Simulation summary

intermetallic FeCoNi(010) (space group Imm2), 5.3 Å thin film by GGA-PBEsol → surface energy 2.8 J/m²
rocksalt InN(001), 9.3 Å thin film by GGA-PBE (remark: doubtful: it includes the strain energy of another functional's geometry) → surface energy 0.8 J/m²
tungsten nitride (WN) (space group P63mc), (10-10) surface, 7.5 Å thin film by GGA-PBE (remark: doubtful: it includes the strain energy of another functional's geometry) → surface energy 1.3 J/m²
InGaNAs(11-20) (space group P3m1), 3.6 Å thin film by GGA-PBEsol → surface energy 0.0 J/m²
intermetallic Fe5Ni(11-20) (space group R-3m), 5.8 Å thin film by MACE-MPA-0 (machine-learned potential) → surface energy 1.3 J/m²
intermetallic WAl5(10-10) (space group P6322), 4.3 Å thin film by PET-MAD-S 1.6 (machine-learned potential) → surface energy 2.1 J/m²
Hg2SeTe(11-20) (space group R3m), 4.5 Å thin film by PBE+D3 (remark: doubtful: it includes the strain energy of another functional's geometry) → surface energy 0.3 J/m²
intermetallic Mn2Fe3(001) (space group Immm), 12.5 Å thin film by MEAM (force field) → surface energy 2.1 J/m²
fluorite-type TiH2(111), 12.8 Å thin film by SevenNet-l3i5 (machine-learned potential) → surface energy 0.8 J/m²
InGa2AsSb2(11-20) (space group P3m1), 6.6 Å thin film by MACE-MPA-0 (machine-learned potential) → surface energy 0.4 J/m²
SiO2(010) (space group Pna21), 14.3 Å thin film by SevenNet-l3i5 (machine-learned potential) → surface energy 1.9 J/m² [expt.: SiO2 (amorphous): mean surface energy = 0.259 J/m² (296 K, surface in air, HF solution calorimetry)]
zinc-blende CdSe (space group F-43m), (110) surface, 4.4 Å film by revPBE (remark: doubtful: it includes the strain energy of another functional's geometry) → surface energy 0.1 J/m²